DFT results

| crystal | symmetry | system | functional | lowest optical phonon at the zone centre (negative if imaginary) [cm⁻¹] |
|---|---|---|---|---|
| Au2WS4 | P-42m | under uniaxial strain of +3% in the [110] direction, other dimensions fixed | PBE+D3(BJ) | 35.78 |
| YPdCd | F-43m | - | GGA-PBE | 111.8 |